{"compound": "reaction Ru(MeCp)2(g) + CH3CH(CH3)OH(g) → Ru(s) + CH3C(CH3)O(g) + 4 CH3CCH(g)", "method": "CCSD(T) with measured sublimation enthalpies", "reaction enthalpy at 298 K [eV]": 6.82}
{"compound": "reaction MoO2Br2(g) + 3/8 (CH3)2NNH2(g) → Mo(s) + 3/4 CO2(g) + 3/8 N2(g) + 2 HBr(g) + 1/2 H2O(g)", "method": "ωB97M-V with measured sublimation enthalpies", "remark": "this method missed its lab check", "reaction enthalpy at 298 K [eV]": -0.60}